Calculated properties

[rigid-ion Morse (force field)] Zr2SnGeO8 (#121) (remark: doubtful: the cell and its end members may not have kept one structure): energy relative to the composition-weighted average of Zr3GeO8 and Sn3GeO8 in their I-42m forms = 24.06 meV/atom